First-principles data

Ra2NpN3 [Cmme]; r²SCAN; E above hull 0.0 meV/atom; E_coh 4.61 eV atom⁻¹; D_calc 9.04 g/cm3; formation energy per atom including spin-orbit coupling -1.024 eV atom⁻¹
Ba2Au3Ga4Sb [P-4m2]; r²SCAN; formation energy per atom -0.61 eV atom⁻¹
TaFeIrAl [F-43m]; r²SCAN (remark: metallic, and in good metals electrons carry most of the heat); bulk-to-shear modulus ratio 2.32; longitudinal wave velocity 5.18 km/s; transverse speed of sound 2.71 km/s; average sound speed v_avg 3.03 km/s; T_D 372 K; minimum lattice thermal conductivity κ_min 1.0 W/mK
Mg3ZnIn [C2/m]; r²SCAN; cell volume per atom 20.7 Å^3/atom
Ca3Zn4Ga2 [C2/m]; r²SCAN; plasma frequency ω_p 3.90 eV; √⟨v_F²⟩ 5.28 ×10⁵ m/s; ρ_0λ product 18.6 ×10⁻¹⁶ Ω m²; minimum plasma frequency 3.15 eV; largest principal plasma frequency 4.60 eV; electrical resistivity times electron mean free path (ρ·λ) for transport along the best axis 14.9 ×10⁻¹⁶ Ω m²
Y2Co3Al9 [Cmcm]; r²SCAN; Y 4d electron count per atom (filled states) 2.5; occupied Y 4d band center relative to the Fermi level -2.27 eV; Co 3d electron count per atom (filled states) 8.1; occupied Co 3d band center relative to the Fermi level -1.45 eV; Al 3p electron count per atom (filled states) 2.2; occupied Al 3p band center relative to the Fermi level -3.33 eV
Ba2SrPt2 [C2/m]; r²SCAN; plasma frequency ω_p 2.54 eV; √⟨v_F²⟩ 4.50 ×10⁵ m/s; ρ_0λ product 38.3 ×10⁻¹⁶ Ω m²; minimum plasma frequency 2.18 eV; largest principal plasma frequency 3.05 eV; electrical resistivity times electron mean free path (ρ·λ) for transport along the best axis 31.1 ×10⁻¹⁶ Ω m²
Pd6Cu2Al [Fmmm]; r²SCAN; volume-specific absorption cross-section σ_abs/V of a small sphere in H₂O (400–700 nm) 21 μm²/μm³; volume-specific absorption cross-section σ_abs/V of a small sphere in H₂O (700–1350 nm) 4.8 μm²/μm³